{"compound": "monoclinic hafnia", "space_group": "P2_1/c", "system": "hafnium vacancy defect next to an oxygen vacancy defect, charge -1, spin 1/2, on the O site with 3 Hf at a mean 2.08 Å, about C1 symmetry, nucleus: O with 2 Hf at 2.12 to 2.19 Å, with the most spin", "method": "DD-PBE0 on HSE06 geometries", "remark": "this charge is never the stable one", "isotropic hyperfine interaction with the oxygen-17 nucleus [MHz]": -43.3, "anisotropic ¹⁷O hyperfine coupling constant b (A∥ = a + 2b) [MHz]": -128, "¹⁷O nuclear quadrupole coupling e²Qq/h [MHz]": -15.1, "integrated spin magnetization in the atom's Voronoi volume [electrons]": 0.876}
{"compound": "alpha-quartz SiO2", "space_group": "P3221", "system": "F on O's site next to a vacancy of Si, charge 0, spin 1/2, about C1 symmetry, nucleus: O with 1 Si at 1.65 Å, with the most spin", "method": "PBEsol on HSE06 geometries", "isotropic hyperfine interaction with the oxygen-17 nucleus [MHz]": -20.9, "anisotropic ¹⁷O hyperfine coupling constant b (A∥ = a + 2b) [MHz]": -118, "¹⁷O nuclear quadrupole coupling e²Qq/h [MHz]": -13.6, "integrated spin magnetization in the atom's Voronoi volume [electrons]": 0.817}
{"compound": "α-Al2O3", "space_group": "R-3c", "system": "Cu on Al's site, charge +1, spin 1/2, about C1 symmetry, nucleus: O with 3 Al at 1.88 to 1.98 Å and 1 Cu at 1.99 Å, 1.99 Å from the atom with the most spin", "method": "HSE06 hybrid DFT", "isotropic hyperfine interaction with the oxygen-17 nucleus [MHz]": -42.0, "anisotropic ¹⁷O hyperfine coupling constant b (A∥ = a + 2b) [MHz]": -31.3, "¹⁷O nuclear quadrupole coupling e²Qq/h [MHz]": -4.35, "η": 0.74, "integrated spin magnetization in the atom's Voronoi volume [electrons]": 0.177, "s contribution to the site's PAW-sphere spin magnetisation [electrons]": 0.006}
{"compound": "alpha-quartz germania", "system": "oxygen vacancy defect, charge +1, spin 1/2, about C1 symmetry, nucleus: O with 2 Ge at 1.74 to 1.76 Å, 1.76 Å from the atom with the most spin", "method": "PBEsol on HSE06 geometries", "remark": "this charge is never the stable one", "isotropic hyperfine interaction with the oxygen-17 nucleus [MHz]": -76.8, "anisotropic ¹⁷O hyperfine coupling constant b (A∥ = a + 2b) [MHz]": -12.4, "¹⁷O nuclear quadrupole coupling e²Qq/h [MHz]": -7.49, "integrated spin magnetization in the atom's Voronoi volume [electrons]": 0.081}
{"compound": "tetragonal SrTiO3", "space_group": "I4/mcm", "system": "Mg on Ti's site, charge -1, spin 1/2, about C1 symmetry, nucleus: O with 2 Ti at 1.98 to 2.11 Å and 3 Sr at 2.68 to 2.79 Å, 2.38 Å from the atom with the most spin", "method": "HSE06 hybrid DFT", "remark": "this charge is never the stable one; some of the distortion may be the host's own", "isotropic hyperfine interaction with the oxygen-17 nucleus [MHz]": -44.8, "anisotropic ¹⁷O hyperfine coupling constant b (A∥ = a + 2b) [MHz]": -68.0, "¹⁷O nuclear quadrupole coupling e²Qq/h [MHz]": -7.37, "η": 0.31, "integrated spin magnetization in the atom's Voronoi volume [electrons]": 0.430, "s contribution to the site's PAW-sphere spin magnetisation [electrons]": 0.009}
{"compound": "tetragonal rutile tin dioxide", "system": "substitutional magnesium impurity at the tin site, charge +1, spin 3/2, about Cs symmetry, nucleus: O with 2 Sn at 2.16 to 2.18 Å and 1 Mg at 2.22 Å, with the most spin, mean of 3 alike", "method": "HSE06 hybrid DFT", "remark": "a lower, rearranged state exists; the ground state is unsure", "isotropic hyperfine interaction with the oxygen-17 nucleus [MHz]": -17.1, "anisotropic ¹⁷O hyperfine coupling constant b (A∥ = a + 2b) [MHz]": -44.3, "¹⁷O nuclear quadrupole coupling e²Qq/h [MHz]": -14.1, "η": 0.27, "integrated spin magnetization in the atom's Voronoi volume [electrons]": 0.923, "s contribution to the site's PAW-sphere spin magnetisation [electrons]": 0.013}
{"compound": "gallium arsenide", "system": "substitutional oxygen impurity at the arsenic site next to a gallium vacancy defect, charge 0, spin 1, about Cs symmetry, nucleus: O with 3 Ga at 2.00 Å, part of the defect, 4.43 Å from the atom with the most spin", "method": "PBEsol on HSE06 geometries", "isotropic hyperfine interaction with the oxygen-17 nucleus [MHz]": -0.42, "anisotropic ¹⁷O hyperfine coupling constant b (A∥ = a + 2b) [MHz]": 0.24, "¹⁷O nuclear quadrupole coupling e²Qq/h [MHz]": 7.18, "integrated spin magnetization in the atom's Voronoi volume [electrons]": 0.006}
{"compound": "monoclinic IGZO", "space_group": "P2/m", "system": "zinc antisite on the gallium site next to a zinc antisite on the gallium site, Ga and Zn ordered in rows, charge -1, spin 1/2, about Cs symmetry, nucleus: O with 1 Zn at 1.98 Å and 3 In at 2.17 Å, 2.87 Å from the atom with the most spin", "method": "DD-PBE0 on HSE06 geometries", "isotropic hyperfine interaction with the oxygen-17 nucleus [MHz]": -5.43, "anisotropic ¹⁷O hyperfine coupling constant b (A∥ = a + 2b) [MHz]": -5.88, "¹⁷O nuclear quadrupole coupling e²Qq/h [MHz]": -0.25, "integrated spin magnetization in the atom's Voronoi volume [electrons]": 0.031}
{"compound": "monoclinic HZO", "space_group": "Pc", "system": "substitutional aluminum impurity at the zirconium site, polar orthorhombic phase, Hf and Zr in alternate (001) planes, charge 0, spin 1/2, about C1 symmetry, nucleus: O with 1 Al at 1.99 Å, 1 Zr at 2.04 Å and 1 Hf at 2.15 Å, 2.45 Å from the atom with the most spin", "method": "PBEsol on HSE06 geometries", "remark": "a lower, rearranged state exists", "isotropic hyperfine interaction with the oxygen-17 nucleus [MHz]": -16.9, "anisotropic ¹⁷O hyperfine coupling constant b (A∥ = a + 2b) [MHz]": -27.4, "¹⁷O nuclear quadrupole coupling e²Qq/h [MHz]": -2.04, "integrated spin magnetization in the atom's Voronoi volume [electrons]": 0.175}
{"compound": "zinc oxide", "system": "substitutional indium impurity at the zinc site next to a zinc vacancy defect, charge +1, spin 1, about Cs symmetry, nucleus: O with 4 Zn at 1.96 to 1.98 Å, 3.02 Å from the atom with the most spin, mean of 2 alike", "method": "DD-PBE0 on HSE06 geometries", "isotropic hyperfine interaction with the oxygen-17 nucleus [MHz]": -1.77, "anisotropic ¹⁷O hyperfine coupling constant b (A∥ = a + 2b) [MHz]": -2.89, "¹⁷O nuclear quadrupole coupling e²Qq/h [MHz]": -0.59, "integrated spin magnetization in the atom's Voronoi volume [electrons]": 0.031}
{"compound": "anatase (titanium dioxide)", "system": "substitutional nitrogen impurity at the oxygen site next to hydrogen at an interstitial site, charge +1, spin 1/2, about Cs symmetry, nucleus: O with 3 Ti at 1.92 to 2.05 Å, 2.55 Å from the atom with the most spin, mean of 2 alike", "method": "PBEsol on HSE06 geometries", "remark": "this charge is never the stable one", "isotropic hyperfine interaction with the oxygen-17 nucleus [MHz]": -11.2, "anisotropic ¹⁷O hyperfine coupling constant b (A∥ = a + 2b) [MHz]": -10.6, "¹⁷O nuclear quadrupole coupling e²Qq/h [MHz]": 1.54, "integrated spin magnetization in the atom's Voronoi volume [electrons]": 0.067}
{"compound": "magnesium oxide", "system": "substitutional boron impurity at the magnesium site, charge 0, spin 1/2, about C3v symmetry, nucleus: O with 5 Mg at 1.96 to 2.06 Å, 2.76 Å from the atom with the most spin, mean of 3 alike", "method": "r²SCAN on HSE06 geometries", "remark": "in a test radical the isotropic part was over 25% off the all-electron value", "isotropic hyperfine interaction with the oxygen-17 nucleus [MHz]": -43.7, "anisotropic ¹⁷O hyperfine coupling constant b (A∥ = a + 2b) [MHz]": -4.89}